Simulation summary

Within Boltzmann equation in r2SCAN+rVV10, rhombohedral Tm$_{2}$SnTe (R$\bar{3}$m) (temperature: 300) (remark: without scattering by electrons; metallic, and in good metals electrons carry most of the heat; the lattice part leaves out scattering by electrons, so may be too high) is found to have an average lattice thermal conductivity at 300 K (r2SCAN+rVV10) of 9.6 W/m-K, a 300 K lattice thermal conductivity (LTC) in the lowest-κ direction from r2SCAN Boltzmann transport calculations of 9.45 W/m-K and a r2SCAN Boltzmann-transport lattice thermal conductivity anisotropy (highest/lowest direction) at 300 K of 1.02.
Sr3GaN3 (P63/m) (temperature: 900, bands: hse06, carriers: holes, doping: 19) was studied in strained cells' levels (r2SCAN, without spin-orbit coupling), where its DP constant for holes equals 1.7 eV.
The (201) facet of monoclinic SrCu$_{3}$Si$_{2}$ (C2/m) was studied in r²SCAN, where its E$_{vac}$ − E$_{F}$ equals 3.2 eV.
The (11$\bar{1}$) facet of monoclinic AgFeCl$_{5}$ (C2/c) was studied in r2SCAN+rVV10, where its surface energy equals 0.2 J m⁻².
Within r²SCAN, orthorhombic Ca$_{5}$Al (Pnma) is found to have a shear modulus of 10 GPa and a modulus of elasticity of 26 GPa.
tetragonal YCo$_{2}$Ge$_{2}$ (I4/mmm) was studied in r2SCAN+rVV10, where its flat-surface solar absorptance equals 48 %, its luminous transmittance in daylight (10 nm film) equals 36 %, its plasmonic figure of merit −ε′/ε″ at 633 nm equals 0.00 and its optical reflectance for 633 nm light equals 44 %.
Within HSE06, rhombohedral Sc$_{6}$ReO$_{12}$ (R$\bar{3}$) (temperature: 300) (remark: without scattering by spins) is found to have a largest principal value of the lattice thermal conductivity tensor at 300 K (HSE06, phonon BTE) of 5.22 W/m-K, an isotropic average of κ$_{l}$ at 300 K in the absence of isotopic disorder (HSE06 Boltzmann transport calculation) of 4.35 W/m-K, a 300 K lattice thermal conductivity (LTC) along a from the Peierls–Boltzmann equation using HSE06 of 3.92 W/m-K, a HSE06 phonon thermal conductivity in the b direction at 300 K from Boltzmann transport theory of 3.92 W/m-K and a HSE06 lattice thermal conductivity κ$_{lat}$ in the c direction at 300 K from the phonon Boltzmann equation of 5.22 W/m-K.
Within r²SCAN, La2ZnO2 (I4/mmm) is found to have a volume of 22 Å^3/atom.